[DFT-LDA] PtSi2 (Pnnm): density of states N(E) averaged over approximately E_F ± 0.4 eV = 0.331 states/eV per atom
[DFT-LDA] MoVS2Se2 (Pm, #6), neutral antisite S on the Mo sublattice (next to 4 S and 2 Se), simulation box of 24 atoms: density of states N(E) averaged over approximately E_F ± 0.4 eV = 0.485 states/eV per atom, spin polarization ratio near the Fermi energy = -5.63 %, M_tot per cell = 2.271 Bohr magnetons, max. atomic spin moment m_s = 0.675 Bohr magnetons
[r2SCAN meta-GGA] Ti5Te4 (I4/m, #87), substitutional Co on the Ti site (12-fold site), x_Co = 6.67%: density of states N(E) averaged over approximately E_F ± 0.4 eV = 0.695 states/eV per atom, spin polarization ratio near the Fermi energy = -1.25 %, M_tot per cell = 2.455 Bohr magnetons, max. atomic spin moment m_s = 1.840 Bohr magnetons
[r2SCAN meta-GGA] Zr12AgAl3 (P4/mmm, #123), neutral Zr vacancy (site 2 of 5), simulation box of 32 atoms: density of states N(E) averaged over approximately E_F ± 0.4 eV = 0.895 states/eV per atom
[BEEF-vdW] MgV4GaC2 (P-6m2, #187): density of states N(E) averaged over approximately E_F ± 0.4 eV = 0.639 states/eV per atom
[TM] CaIn5O8 (F-43m), Sn substituting for In (4-fold site), 1 in 20: density of states N(E) averaged over approximately E_F ± 0.4 eV = 0.077 states/eV per atom
[DFT (PBEsol)] Ag6InSb (P-6m2): density of states N(E) averaged over approximately E_F ± 0.4 eV = 0.292 states/eV per atom
[BLYP] Rh2WO6 (P4_2/mnm, #136): density of states N(E) averaged over approximately E_F ± 0.4 eV = 0.302 states/eV per atom
[BEEF-vdW] BaMoO3 (P6_3/mmc, #194), substitutional Sc on the Mo site, substituted fraction x = 1/8: density of states N(E) averaged over approximately E_F ± 0.4 eV = 0.395 states/eV per atom
[r2SCAN+rVV10] Nb4NiGa (P4/mcc): density of states N(E) averaged over approximately E_F ± 0.4 eV = 0.784 states/eV per atom
[vdW-DF2] Mo2C (Pnnm, #58), neutral O interstitial defect, simulation box of 24 atoms (remark: doubtful: the average over energy may be far from the value at the Fermi level itself, and can even change the other way): density of states N(E) averaged over approximately E_F ± 0.4 eV = 0.554 states/eV per atom
[r2SCAN+SOC] LuPd2Si2 (I4/mmm, #139), neutral Pd self-interstitial, simulation box of 25 atoms: density of states N(E) averaged over approximately E_F ± 0.4 eV = 0.418 states/eV per atom
[DFT (PBEsol)] B2 CaHg, substitutional Ag on the Hg site, substituted fraction x = 1/16: density of states N(E) averaged over approximately E_F ± 0.4 eV = 0.593 states/eV per atom
[r2SCAN+SOC] Ba3SrMg8 (P3m1), K substituting for Ba (next to 3 Ba, 12 Mg and 1 Sr), 1 in 9: density of states N(E) averaged over approximately E_F ± 0.4 eV = 0.737 states/eV per atom
[r2SCAN+SOC] Cu2ZnAsS4 (I-42m, #121), substitutional Te on the S site, substituted fraction x = 1/16: density of states N(E) averaged over approximately E_F ± 0.4 eV = 0.361 states/eV per atom
[rev-vdW-DF2] Zr5Ge3 (P63/mcm): density of states N(E) averaged over approximately E_F ± 0.4 eV = 0.543 states/eV per atom